Calculations on gadolinium hafnate [C2/m, No. 12] (at T = 300 K) with r²SCAN yield an ω at 50% κ_ph accumulation of 44 cm-1 and an ω at 90% κ_ph accumulation of 159 cm-1.

Calculations on Mn1 Nb1 O6 V1 [Cm, No. 8] (at T = 300 K) with r2SCAN+U yield an ω at 50% κ_ph accumulation of 81 cm-1 and an ω at 90% κ_ph accumulation of 464 cm-1.

With r²SCAN, we obtain for Ge1 O6 Sr1 Te1 [P312, No. 149] (at T = 600 K) an ω at 50% κ_ph accumulation of 79 cm-1 and an ω at 90% κ_ph accumulation of 295 cm-1.

Calculations on P2 Se6 Ti1 [R3, No. 146] (at T = 300 K) with r2SCAN+rVV10 yield an ω at 50% κ_ph accumulation of 36 cm-1 and an ω at 90% κ_ph accumulation of 87 cm-1.

With r²SCAN, we obtain for hafnium(IV) nitride [Fd-3m, No. 227] (at T = 300 K) an ω at 50% κ_ph accumulation of 54 cm-1 and an ω at 90% κ_ph accumulation of 166 cm-1.

With r²SCAN, we obtain for CaWO4 [P2/c] (at 300 K) an ω at 50% κ_ph accumulation of 64 cm-1 and an ω at 90% κ_ph accumulation of 318 cm-1.

Calculations on Ba4 O10 Pt1 Ti2 [Cmce, No. 64] (at T = 300 K) with r²SCAN yield an ω at 50% κ_ph accumulation of 49 cm-1 and an ω at 90% κ_ph accumulation of 346 cm-1.

Calculations on Se1 Sr4 Te3 [P2/c, No. 13] (at T = 300 K) with r2SCAN+rVV10 yield an ω at 50% κ_ph accumulation of 48 cm-1 and an ω at 90% κ_ph accumulation of 91 cm-1.